With r²SCAN, we obtain for potassium tellurite (#147) (temperature: 250) a phonon thermal conductivity κ<sub>ph</sub> in the direction where it is highest, from the Boltzmann equation with r2SCAN at 250 K of 1.08 W/(m K), a mean κ<sub>lat</sub> at 250 K with no phonon–isotope scattering (r2SCAN phonon BTE) of 1.01 W/(m K), a r2SCAN BTE 4ph share of heat-carrying phonon scattering at T = 250 K of 27 %, a phonon mean free path at which the normalized cumulative κ<sub>L</sub> reaches 0.5 (BTE with r2SCAN, T = 250 K) of 9.5 nm, a r2SCAN-BTE κ<sub>l</sub> ∥ a at 250 K of 1.08 W/(m K) and a r2SCAN lattice thermal conductivity κ<sub>L</sub> in the b direction at 250 K from the phonon Boltzmann equation of 1.08 W/(m K).